Calculated properties

a bilayer of SnSSe (Se-Sn-S from the bottom) on SnSSe (S-Sn-Se from the bottom) in AbC AcB stacking, sites lettered from the bottom, anions in capitals by HSE06 on r2SCAN+rVV10 geometries (remark: not checked against measurements) => mean on-site electrostatic potential of the top layer with respect to that of the bottom layer 2.6 mV
α-In2Se3-structured bilayer In2S3 with cation coordination 6-4-4-6 and site sequence AcBbA BcCaB from bottom to top, biaxially strained by +2%, stacking written from the bottom layer up, anion sites capitalized by rev-vdW-DF2 with spin-orbit coupling (remark: not checked against measurements; a layer's own planes slip at some shifts, so it may keep its form only by symmetry) => mean on-site electrostatic potential of the top layer with respect to that of the bottom layer 28.6 mV